We ran HISS on a (100) slab of Ag2 La1 Zn2 (film thickness ~8 Å, plane indexed on the ordered lattice, Au replacing the outermost Ag atoms) and found that its DOS within ~0.2 eV of E_F is 0.450 states/eV per atom.